{"formula": "D022 vanadium trialuminide", "case": "vanadium-site Si (Si_V), 1-in-9 replacement", "xc": "HSE06", "density of states within about 0.4 eV of the Fermi level [states/eV per atom]": 0.299}
{"formula": "Sr3NiIrO6", "sg": "R-3c, No. 167", "case": "neutral interstitial Ir (Ir_i), pure-element reservoirs, 44-atom supercell", "xc": "HSE06", "remark": "doubtful: it includes the strain energy of another functional's geometry", "formation energy [eV]": 3.91}
{"formula": "Hf2TiNi2(001) slab", "sg": "Immm, No. 71", "case": "4.2 Å thick film", "xc": "PBEsol", "density of states within about 0.2 eV of the Fermi level [states/eV per atom]": 1.414}
{"formula": "CoNiCu3Al5", "sg": "P4mm", "case": "neutral Cu vacancy (site 1 of 3), 40-atom cell, from the pure elements", "xc": "r2SCAN", "formation energy [eV]": 0.41}